compound & space group & case & theory & remark & result \\
\hline
baddeleyite-type HfO$_2$ & - & Hf-site Al (Al$_\text{Hf}$), total magnetic moment 1 μB for q = 0 and 0 μB for q = -1 & DD-r2SCAN & the same atoms are lower as another defect; such values missed their lab check & effective phonon energy (charge 0, along the 0/-1 configuration coordinate) 29 meV; relaxation energy (charge -1, from the geometry of charge 0) 1.50 eV; Huang Rhys factor (charge -1, from the geometry of charge 0) 44; effective phonon energy (charge -1, along the 0/-1 configuration coordinate) 30 meV; emission width at 0 K (electron capture at charge 0) 0.56 eV \\
a 3-atom Mo cluster on monolayer WS2 & - & lowest form found, unreacted with the surface & r2SCAN+rVV10 & this method missed its lab check & binding energy per atom against isolated adatoms (positive if bound) 1.49 eV; energy to detach one atom as an isolated adatom 2.29 eV; energy per atom relative to the bulk metal 3.68 eV; binding energy per atom against free atoms (positive if bound) 2.30 eV \\
surface step CH$_3$C(CH$_2$)CH$_2$* + O* → CH$_3$C(CH)CH$_2$* + OH* on the (110) face of tungsten & - & - & rev-vdW-DF2 & not checked against measurements & reaction energy (each species adsorbed separately) 0.80 eV \\
hcp Co & - & - & RPBE & - & change in relaxed volume from rev-vdW-DF2's 4.9 % \\
diamond (C) & - & substitutional Cu (Cu$_\text{C}$), total magnetic moment 2 μB for q = +1 and 3 μB for q = 0 & HISS & the spin is unsure; such barriers missed their lab check, and real ones can be far lower & Marcus capture barrier (hole capture at charge 0) 0.83 eV \\
isolated Be⁰–Ir⁰ atom pair & - & lowest-energy state found, classical scattering from the repulsive branch, Be incident on Ir at rest, as a function of laboratory energy & scalar-relativistic r2SCAN & not checked against measurements & nuclear stopping cross section (at 105 eV) 21.0 eV Å²; nuclear stopping cross section (at 314 eV) 36.0 eV Å²; nuclear stopping cross section (at 1047 eV) 56.9 eV Å²; nuclear stopping cross section (at 3141 eV) 75.8 eV Å² \\
rutile-structured TiO$_2$ & - & (100) film at +2% biaxial strain, space group Pnn2, the ideal rutile cell's axes & PBEsol & not checked against measurements; functionals disagree on how polar it is; undoped rutile TiO2 comes out much too soft & mean polar displacement of Ti along a 0.000 Å; mean polar displacement of Ti along b 0.000 Å; mean polar displacement of Ti along c 0.118 Å \\
lutetium nickel boride (LuNi$_4$B) & P6/mmm & - & r2SCAN & not checked against measurements & squared Drude plasma energy (along a) 9.16 eV²; squared Drude plasma energy (along c) 25.4 eV² \\
the aqueous cleavage of the Ge-Ge bond of GeHF2-GeH3 (a cluster model of germanium) by HF2⁻ & - & 3 further explicit waters, etchant at 1 mol/L, associative path & r2SCAN-D4/SMD//B3LYP-D4 & this method missed its lab check; the change with temperature is unreliable; B3LYP-D4 and ωB97M-V disagree, so the saddle may be misplaced; ωB97M-V's barriers for Ge and SiGe are far above those from measured etch rates & log10 of the Eyring rate per bond in s⁻¹ (80 °C, 1 mol/L of etchant) -5.7 \\
added Co atom in hydrogenated amorphous silicon carbide with 42% H (SiC:H) & - & defect charge -1, E$_F$ at mid-gap, mean over cells (lowest-energy site in each) & DD-PBE0 on r2SCAN geometries & not checked against measurements; the glass is a bond-switching model; the glass settled further in some cells & solution energy (against a free Co atom) -1.26 eV \\
the reaction CH3CHCH* → CH3CCH* + H* on Mo/N-terminated β-Mo2N(001) & - & - & optB88-vdW//rev-vdW-DF2 & not checked against measurements & reaction energy (each species adsorbed separately) -0.08 eV \\
O-site N dopant in low-density a-InGaZnO$_4$ (5.24 g/cc) & - & oxygen site, original nearest neighbors: Ga 1.82 Å, Zn 1.90 Å, In 2.11 Å & DD-PBE0 & a learned potential made the glass; not checked against measurements, and a related check on crystals missed; a single hole may be bound too weakly; one site in one model; includes a lasting rearrangement of the glass & effective correlation energy U 0.80 eV \\
clean molybdenum (110) surface & - & reaction Mo(NtBu)2(NMe2)2 → Mo(NtBu)(NMe2)2* + NtBu* (Mo(NtBu)2(NMe2)2 = bis(tert-butylimido)bis(dimethylamido)molybdenum) at a full inhibitor layer of 3-hexyne (bound by hexyne → C6H9* + ½ H2; 3.3 per nm²), less one molecule per cell,, A = 1.54 nm² per cell & optB88-vdW//r2SCAN+rVV10 & not checked against measurements; the inhibitors move aside, over an unknown barrier & reaction energy (from the separated reactants to the adsorbed products) 0.65 eV \\
transition state for the gas-phase abstraction reaction Zn(CH$_3$)$_2$ + OH → Zn(CH$_2$)(CH$_3$) + H$_2$O & - & on the S = 1/2 spin surface & ωB97X-D3(BJ) & - & C-H distance (breaking bond) 1.39 Å; C-H Mayer bond order (breaking bond) 0.50; O-H distance (forming bond) 1.25 Å; O-H Mayer bond order (forming bond) 0.41 \\
gas-phase dissociative electron attachment e⁻ + AlMe2(tBu) → AlMe(tBu)⁻ + CH3 & - & - & PBE0-D3(BJ)//ωB97X-D3(BJ) & not checked against measurements & thermochemical threshold energy at 0 K 2.44 eV \\
HfSiO4 & I41/amd & interstitial H, net spin 0 μB at charge +1 and 1 μB at charge 0 & HSE06 & one charge is never the lowest (negative U); such energies were too low in their lab check & vertical photoionization energy (electron release from charge 0) 5.79 eV; vertical emission energy if radiative (hole capture at charge 0) 1.45 eV \\
Pt & Fm-3m & free-standing 1.36 nm thick (111) film, 6 atomic layers, 300 K, current along [1-21] & r2SCAN on rescaled PBEsol geometries & not checked against measurements & ballistic conductance per width 30.3 G₀/nm; ballistic conductance per cross-sectional area 1.72 ×10¹⁵ S/m²; ratio to the bulk's ballistic conductance per area 0.835; ratio to the bulk's conductivity (at the same constant relaxation time) 0.753 \\
gaseous InMe(NHMe) & - & name: methyl(methylamido)indium & ωB97X-D3(BJ) & - & zero-point energy 2.407 eV \\
gas-phase reaction InF(OH)2 → InF(OH) + OH & - & - & a collision-limit estimate on PBE0-D3(BJ) & not checked against measurements & log10 of an upper bound on the high-pressure rate constant in s⁻¹ (200 °C) -17.8; log10 of an upper bound on the high-pressure rate constant in s⁻¹ (300 °C) -11.5; log10 of an upper bound on the high-pressure rate constant in s⁻¹ (400 °C) -7.1 \\
gaseous CdO & - & name: cadmium monoxide & r2SCAN-D4//ωB97X-D3(BJ) & not checked against measurements & anion vertical detachment energy 1.98 eV \\
SiMe2Cl2 adsorbed on bare NiAl(110) & - & undissociated, 1.08 molecules/nm² & r2SCAN+rVV10 & at best metastable, as a reacted form is lower in r2SCAN+rVV10 & shortest nonbonded distance from adsorbate Cl to surface Al 3.26 Å; largest change in Si-Cl bond length on adsorption 0.024 Å \\
tungsten carbide (WC) & P$\bar{6}$m2 & freestanding (11$\bar{2}$0) thin film (t = 1.75 nm), d = 12 ML, current parallel to [1$\bar{1}$00], T = 300 K & r2SCAN & not checked against measurements; magnetic here, unlike the bulk, perhaps spuriously; functionals differ widely on its moments & ballistic conductance per width (Fermi level shifted by -0.2 eV) 6.75 G₀/nm; ballistic conductance per width (Fermi level shifted by -0.1 eV) 6.46 G₀/nm; ballistic conductance per width (Fermi level shifted by +0.1 eV) 6.05 G₀/nm; ballistic conductance per width (Fermi level shifted by +0.2 eV) 5.79 G₀/nm \\
gas-phase dipolar dissociation e⁻ + Y(SH) → Y⁺ + SH⁻ + e⁻ & - & - & r2SCAN-D4//ωB97X-D3(BJ) & not checked against measurements; a ground state's spin is unsure & thermochemical threshold energy at 0 K 7.57 eV \\
tetragonal MoSi$_2$ & - & Mo-site Cd (Cd$_\text{Mo}$) & RPBE & not checked against measurements & relaxation volume 10.3 Å³; slope of the formation energy with tensile biaxial strain in the (001) plane -257 meV/%; slope of the formation energy with tensile strain under uniaxial stress along [100] -97 meV/% \\